First-principles data

When the (101) facet of CuSn₄ in P4/nbm, tetragonal (t_film = 6.4 Å) is calculated with DFT-PBEsol, the work function is 4.2 eV.
We ran DFT-HSE06 on the (101) facet of MgAu₅Cu₄ in P4/mmm, tetragonal (t_film = 12.4 Å) and found that its DOS within ~0.2 eV of E_F is 0.271 states/eV per atom.
When a neutral Se-on-S antisite in Hg4SSe3 in Pmm2 (32-atom cell, from the pure elements) is calculated with DFT-HSE06 (remark: doubtful: it includes the strain energy of another functional's geometry), the E_f is -0.2 eV.
We ran DFT-r2SCAN on a neutral Sr-on-Zn antisite defect in Sr₂ZnNSb in P2₁/m, monoclinic (30-atom host supercell, chemical potentials taken from the elemental phases) and found that its E_f is 1.4 eV.
We ran mBEEF on Sn substituting for Al in AuCu3-type UAl₃ (1-in-24 replacement) (remark: not the ground state; doubtful) and found that its cell spin magnetic moment is 19.75 Bohr magnetons.
When Sb substituting for Pt in fct FePt (1-in-16 replacement) is calculated with DFT-r2SCAN, the length of lattice vector a is 2.719 angstrom, the c-axis lattice parameter is 3.802 angstrom, the ⟨d⟩ from the doped site to its 12 NNs is 2.764 angstrom and the relative change in mean atomic volume is 1.053 %.
We ran DFT-PBEsol on N substituting for O (next to 2 Ge) in YAlGeO₅ in Pbam, orthorhombic (1-in-20 replacement) and found that its substitution energy E_sub is 5.2 eV.
When Ti₉In₂GaN₃ in P3̄m1, trigonal is calculated with DFT-r2SCAN, the volume is 14 Å3/atom.
We ran N12 on a neutral Pt-on-Si antisite (5-fold site) in Ca2Pt4GaSi3 in P-4m2 (40-atom cell, from the pure elements) (remark: doubtful: it includes the strain energy of another functional's geometry) and found that its E_f is 1.5 eV.
When Zn substituting for Ga in Zr6AuGa in Pm-3 (1 in 4) is calculated with DFT-r2SCAN, the substitution energy E_sub is 0.9 eV.
We ran DFT-PBEsol on the (100) facet of Ra₂MgF₆ in I4/mmm, tetragonal (t_film = 4.1 Å) and found that its valence band maximum below the vacuum level is 7.9 eV.
When a thin film exposing the (101̄0) face of CoPd (approx. thickness: 9 Å, orientation: {211} (parent cubic basis)) is calculated with DFT-PBEsol, the DOS within ~0.2 eV of E_F is 1.282 states/eV per atom, the spin polarisation of the electronic states near the Fermi level is -50.47 % and the maximum atom-resolved spin moment is 1.960 Bohr magnetons.
When Sr₃Al₂Ge₄ in C2/m, monoclinic is calculated with r²SCAN+D3(BJ), the volume is 24 Å3/atom.
We ran r²SCAN+D3(BJ)-ATM on a sheet of Sn2O3 in C2/m (2 layers) and found that its directionally averaged hole effective mass (harmonic mean) is 1.257 m0.
We ran DFT-HSE06 on the (110) facet of ordered Hf₀.₅Zr₀.₅O₂ in I4₁/amd, tetragonal (t_film = 7.1 Å) and found that its EA is 1.4 eV.
When In₄B₄P₂Sb₃As₃ in Fmm2, orthorhombic is calculated with PET-OMAD-S (machine-learned potential), the formation energy from the elements is 0.2 eV atom⁻¹.
We ran DFT-PBEsol on Mg₄Sc₅Au in P4/mmm, tetragonal and found that its DOS within ~0.4 eV of E_F is 1.050 states/eV per atom.
We ran DFT (LDA) on TiNiGe half-Heusler and found that its bulk modulus B_0 is 172 GPa.
When Ca₂Ti₂S₅O in Fmm2, orthorhombic is calculated with DFT-r2SCAN (remark: doubtful: the cell and its end members may not have kept one structure), the E_mix (ref. CaTiO₃ and CaTiS₃, both I4/mcm) is 54.31 meV/atom.
We ran DFT-HSE06 on the (100) facet of TaGa₂Al in I4/mmm, tetragonal (t_film = 11.4 Å) (remark: doubtful: it includes the strain energy of another functional's geometry) and found that its surface energy γ is 1.8 J m-2.
When Y substituting for Ba in Ba₂Ti₆O₁₃ in C2/m, monoclinic (1-in-4 replacement) is calculated with DFT-HSE06, the DOS within ~0.4 eV of E_F is 0.137 states/eV per atom.
We ran DFT-HSE06 on Ti substituting for Sc (11-fold site) in Sc4Pt2Zn in R-3m (1 in 16) and found that its DOS within ~0.4 eV of E_F is 0.517 states/eV per atom.
We ran DFT (LDA) on a sheet of Sb2SeS2 and found that its valence band maximum below the vacuum level is 5.4 eV.
When a 2D sheet of Ga₄TeSeS₂ in Pm, monoclinic (1-layer) is calculated with r²SCAN+D3(BJ)-ATM, the calculated lowest direct band-gap energy E_dir is 1.926 eV.